DFT results

[HSE06 (relaxed in HSE06)] (O2)_i in a-InZnO (In:Zn = 1:3), void-adjacent site where it sits as triplet O2 in charge state 0, one O not bonded to any metal, the other bonded to Zn at 2.30 Å (remark: a learned potential made the glass; not checked against measurements, and a related check on crystals missed; one site in one model): effective correlation energy U = 0.23 eV
[HSE06 (relaxed in HSE06)] O-O dimer formed by self-trapped holes (peroxide, defect charge +2) in a-InGaZnO4, arithmetic mean over sites at the VB maximum (remark: a learned potential made the glass; not checked against measurements, and a related check on crystals missed): effective correlation energy U = -0.62 eV
[TASK] hydrogen at an interstitial site near the junction of monoclinic-phase HfO2(001) and amorphous SiO2, within amorphous SiO2, 1.6 Å off interface 1, attached to 1 O in charge state q = +1, to 1 Si in charge state q = -1 (remark: one site in one model; includes a wider rearrangement of the stack; the H stays a proton, with its electrons on the stack's own atoms; the same calculation in HSE06 missed its lab check): effective correlation energy U for defect charge q = 0 = -2.92 eV
[HSE06] O-site N dopant in amorphous InGaZnO (In/Ga/Zn = 1/4/1), averaged over sites (remark: a learned potential made the glass; not checked against measurements, and a related check on crystals missed; a single hole may be bound too weakly): effective correlation energy U = 0.01 eV
[HISS] an interstitial O2 molecule in amorphous In-Ga-Zn oxide (In:Ga:Zn = 5:1:3), at a site beside a void where it rests at charge 0 as a triplet O2 molecule, with O bonded to no metal, and O bonded to no metal (remark: a learned potential made the glass; not checked against measurements, and a related check on crystals missed; one site in one model): effective correlation energy U = 0.40 eV
[r²SCAN] an O vacancy near the interface of amorphous HfO2 on amorphous InGa3Zn2O8, 1.0 Å into the amorphous HfO2 from interface 1, at a site bonded to 3 Hf (remark: one site in one model; includes a wider rearrangement of the stack; a lower structure may be missing; the same calculation in HSE06 missed its lab check): effective correlation energy U for defect charge q = +1 = -0.93 eV
[r²SCAN] H interstitial near the amorphous HfO2/amorphous In3GaZn2O8 interface, 0.6 Å deep in the amorphous HfO2 measured from interface #1, number of bonds: 1 to O for charge +1 e, 2 to Hf and 1 to Zn for charge -1 e (remark: one site in one model; the same calculation in HSE06 missed its lab check): effective correlation energy U for defect charge q = 0 = -3.26 eV
[DD-PBE0] interstitial oxygen in amorphous indium zinc oxide (In:Zn = 2:1), at a site where it rests at charge 0 as a peroxide ion, with O bonded to Zn at 2.02 Å, In at 2.31 Å, and O bonded to In at 2.12 Å, Zn at 2.15 Å, Zn at 2.16 Å (remark: a learned potential made the glass; not checked against measurements, and a related check on crystals missed; a single hole may be bound too weakly; one site in one model; a lower form of another sort isn't counted): effective correlation energy U = -1.07 eV
[HSE06] near-interface Si_C in SiO2/4H-SiC (polar faces), SiO2/4H-SiC(000-1) (C face) interface 2, site in the 4H-SiC 0.4 Å from the interface, 4 Si neighbours (remark: one site in one model; includes a wider rearrangement of the stack; this method missed its lab check): effective correlation energy U for defect charge q = +1 = 1.43 eV
[DD-PBE0] interstitial O in amorphous In2O3, at a site where it rests at charge 0 as a peroxide ion, with O bonded to In at 2.15 Å, In at 2.40 Å, and O bonded to In at 2.20 Å, In at 2.23 Å, In at 2.26 Å (remark: a learned potential made the glass; not checked against measurements, and a related check on crystals missed; a single hole may be bound too weakly; one site in one model): effective correlation energy U = -1.03 eV
[TASK] •Ge≡Ge3 defect near the GeO2/Ge(001) interface, in the germanium, 1.4 Å away from interface 2 (remark: one site in one model; the same calculation in HSE06 failed its lab check on Si and SiC): effective correlation energy U for defect charge q = 0 = 0.74 eV
[HISS] Si dangling bond (backed by three Si) near the interface of SiO2 on Si(001) under 1.5% biaxial compression, in the silicon, 0.9 Å away from interface 2 (remark: one site in one model; the same calculation in HSE06 failed its lab check): effective correlation energy U for defect charge q = 0 = 1.27 eV
[r²SCAN] interstitial oxygen in amorphous indium gallium oxide (In:Ga = 3:1), site hosting a peroxide anion at net defect charge 0, cation–O distances 1.95 Å (Ga) and 2.22 Å (In) for one atom, 1.93 Å (Ga) and 2.33 Å (In) for the other (remark: a learned potential made the glass; not checked against measurements, and a related check on crystals missed; a single hole may be bound too weakly; one site in one model): effective correlation energy U = -0.23 eV
[HSE06] •Si≡Si3 defect near the HfSiO4/Si(001) interface, at a depth of 0.7 Å in Si, measured from interface 1 between its upper (001) face and HfSiO4 (remark: one site in one model; this method failed its lab check): effective correlation energy U for defect charge q = 0 = 0.82 eV
[DD-PBE0] molecular O2 trapped interstitially in an amorphous In/Ga/Zn oxide, In:Ga:Zn = 1:1:2, void-adjacent site where it sits as triplet O2 in charge state 0, one O not bonded to any metal, the other bonded to Zn at 2.46 Å (remark: a learned potential made the glass; not checked against measurements, and a related check on crystals missed; one site in one model): effective correlation energy U = 0.05 eV
[HSE06] oxygen vacancy near the SiO2/GaN(1-100) interface, interface 2, depth 5.4 Å into a-SiO2, 2 silicon neighbors (remark: one site in one model; this method missed its lab check): effective correlation energy U for defect charge q = +1 = -0.86 eV